Computed values

Calculations on the initial uptake of (benzene)(1,3-cyclohexadiene)ruthenium after the inhibitor acetic acid (100 Pa; a full layer wherever it stays) on bare Ru(0001) vs. a-SiO2 (4.1 OH/nm²) (precursor at 10 Pa) with transition-state theory on r2SCAN+rVV10 (no better than guessing on published processes) (remark: this method missed its lab check on sticking probabilities; first steps on ideal surfaces, not a film's selectivity; one patch of a glass that a learned potential made; the slab has a lower form; this approach missed its lab check on selectivity; uptake on Ru(0001) is rough; uptake on SiO2 may be too low) yield a log10 of the uptake rate ratio of Ru(0001) to SiO2 at 150 °C of -8.8.